## Ru₂YbSi₂ in I4/mmm, neutral V_{Ru} center, 25-atom host supercell
BEEF-vdW results
remark: doubtful
DOS near E_F (about ±0.4 eV): 0.445 states/eV per atom

## Al₄Ca₅ in C2/m, neutral V_{Al} center (next to 1 Al), 36-atom host supercell
r²SCAN results
maximum host-atom displacement: 0.201 Å